Calculated properties

With hybrid DFT (HSE06), we obtain for Sc3SbSe2 (Immm, No. 71) (at 0.5 GPa) a cell volume per atom of 21.7 A^3/atom.
Calculations on KInO2 (P63/mmc, No. 194) with hybrid DFT (HSE06) (remark: doubtful) yield a hole conductivity effective mass (directional harmonic mean) of 1.637 m_e.
With PBEsol+SOC, we obtain for Eu2Pd4AsP3 (Amm2, No. 38) a magnetic moment per atom of 1.32 μB per atom.
With DFT-PBEsol, we obtain for ScTiB4 (Immm) a bulk resistivity at room temperature of 6.9 μΩ-cm.
Calculations on ZnSiN2 (R3m, No. 160) (-0.5% equibiaxial strain in (10-10)) with BLYP+D3(BJ) yield a cell volume per atom of 10.6 A^3/atom.
With DFT (r2SCAN), we obtain for Ca4PbTe5 (I4/mmm) (+5.4% shear strain between [100] and [001]) (remark: without LO-TO splitting) a highest Γ-point phonon frequency of 187 cm^-1.
Calculations on Mo2Co3Cu (P-6m2) with EAM (force field) (remark: without LO-TO splitting) yield a highest Γ-point phonon frequency of 266 cm^-1.
With DFT-PBEsol, we obtain for Ti2AlC MAX phase a ΔH_f of -0.77 eV per atom.
Calculations on Li4HF3 (Pm-3m, No. 221) (shear strain of +0.75% between the [110] and [001] directions) with DFT (r2SCAN) yield an energy difference ΔE with respect to the unstrained lattice of 0.088 meV atom⁻¹ and a shear stress τ of 0.471 GPa.
Calculations on BaLuO6Br (P312, No. 149) (at 9 GPa) with r2SCAN+D3(BJ)-ATM yield a cell volume per atom of 14.1 A^3/atom.
Calculations on CuAl7 (P4/mmm, No. 123) with vdW-DF yield a cell volume per atom of 16.3 A^3/atom.
Calculations on Bi12SnO20 (I23, No. 197) with hybrid DFT (HSE06) yield an elastic stiffness constant C44 of 23.32 GPa, a polycrystalline Poisson's ratio ν (Hill average) of 0.266, a longitudinal sound velocity v_l (polycrystalline) of 3.295 km s⁻¹, an aggregate shear-wave velocity V_S of 1.862 km s⁻¹ and a θ_D from the mean sound velocity of 242.2 K.